KTm2PS2 [P-3m1] | HSE06 (remark: 4f levels left out) | computed energy gap 1.46 eV
Ca3Zn2 [P4/mbm] | r2SCAN | formation energy from the elements -0.20 eV per atom
LiBaInAs2 [P21/c] | r2SCAN+rVV10 | atomic volume 26.7 A^3/atom
Na3TaO4 [C2/c] | HSE06 | computed energy gap 6.39 eV
L12 ZrAl3 [Pm-3m] | r2SCAN | intrinsic resistivity at 300 K 9.9 uOhm cm; vs experiment: ZrAl3 (I4/mmm): resistivity 17 μΩ cm (293 K)
Ti5ON4 [I4/mmm] | r2SCAN | atomic volume 9.5 A^3/atom
LiOCN [R3m] | r2SCAN | formation energy from the elements -1.07 eV per atom
ScTaS4 [P2/m] | r2SCAN+rVV10 | atomic volume 21.2 A^3/atom
PtBeZn [P4/nmm], element: Be | a learned potential, harmonic, on a structure that the potential relaxed and DFT didn't | minimum optical mode frequency at Γ from a machine-learning force field (MLFF, imaginary modes negative) 80 cm^-1 | highest Γ-point phonon frequency without LO-TO splitting (machine-learning potential) 544 cm^-1 | lowest phonon frequency at cell-doubling wavevectors from a machine-learning potential (negative if imaginary) 42 cm^-1 | MLIP minimum phonon frequency ω_min (negative if imaginary, otherwise 0) -25 cm^-1 | MLIP maximum phonon frequency 546 cm^-1
Mg5CuHg3 [P63/mcm] | r2SCAN | formation energy from the elements -0.16 eV per atom
rucklidgeite (PbBi2Te4) [R-3m] | HSE06 | computed smallest direct gap 0.94 eV
CaFeO2 [P-421m] | HSE06 | computed smallest direct gap 2.91 eV | crystal density 4.15 g/cm^3
LaZn2P2 [P-3m1] | r2SCAN | atomic volume 20.1 A^3/atom
LaSbO3 [I4mm] | r2SCAN with independent particles and G0W0's gap, at long wavelengths | Δn(ω→0) in the IPA 0.092 | long-wavelength refractive index (IPA) 2.11
AcInSe2 [R-3m] | r2SCAN | atomic volume 34.2 A^3/atom
NaSrHg2Sn2 [P-6m2] | r2SCAN | atomic volume 27.1 A^3/atom
C15 ZrV2 [Fd-3m] | r2SCAN | ⟨σ_abs⟩/V over the 400–700 nm band for a small sphere in H₂O 11.3 μm² per μm³
Rb4ZnO3 [P63/mmc], gap: HSE06, wavelength: 589, thickness: 500 | r2SCAN | computed Kane energy at the minimum direct band gap 0.59 eV
CsPd5TlTe2 [P-6m2] | r2SCAN+rVV10 | atomic volume 22.7 A^3/atom
ScAl3(BO3)4 [R32] | DD-r2SCANH | lowest direct band-to-band transition energy minus band gap in DD-r2SCANH 0.03 eV
Zn4AsTe2Br [I-4] | r2SCAN+rVV10 | formation energy from the elements -0.50 eV per atom
Rb2WMo2O10 [P212121] | HSE06 | computed smallest direct gap 4.58 eV
Sr2CaAl3 [R-3m] | r2SCAN, from the optical spectrum | plasma frequency of the Drude term 4.45 eV
Cs2TlH2 [R-3m] | r2SCAN | crystal density 4.37 g/cm^3 | formation energy ΔEcp relative to the most competing phases 18 meV/atom | atomization energy per atom 1.83 eV per atom | D(EF) 0.04 per eV per atom
CaTe3 [P3121] | r2SCAN | atomic volume 33.9 A^3/atom
Na4In2H [Cmmm] | r2SCAN+rVV10 | flat-surface solar absorptance 52 % | −ε1/ε2 at 633 nm 0.00 | reflectivity at 633 nm 35 % | visible light transmission (VLT) at 10 nm film thickness 40 % | reflectance difference between polarizations at 633 nm 40 points | principal plasma energy ratio ħω_p,mid/ħω_p,max 0.96
Rb2Hg3Sn2F12 [C2/m] | r2SCAN+rVV10 | atomic volume 17.1 A^3/atom
natrolite (Na2Al2Si3O10·2H2O) | HSE06 | computed energy gap 6.41 eV
KAg3Se2 [C2/m] | r2SCAN+rVV10 | crystal density 6.15 g/cm^3 | formation energy ΔEcp relative to the most competing phases -4 meV/atom | atomization energy per atom 3.14 eV per atom
NiPdSi2 [Pmc21] | r2SCAN | magnetization M 0.00 μ_B/atom
ThCoSb [P63mc] | r2SCAN (remark: the magnetic order is undecided) | magnetization M 0.00 μ_B/atom
KNaLi12S7 [I4mm] | r2SCAN+rVV10 | crystal density 1.78 g/cm^3 | formation energy ΔEcp relative to the most competing phases 11 meV/atom | atomization energy per atom 3.53 eV per atom